DFT results

| crystal | system | method | remark | E_bind of O (isolated-atom reference, positive = stable against loss of the atom), same charge 0 with and without the atom [eV] |
|---|---|---|---|---|
| near-interface Si dangling bond (three Si–C back bonds) in polar-face 4H-SiC/SiO2 after O addition | Si-face (0001) 4H-SiC under study at interface 1 with SiO2, defect depth 0.8 Å in the 4H-SiC | HSE06 | one site in one model; the site was built around H, so may be tight; a lower structure may be missing; not checked against measurements | 4.35 |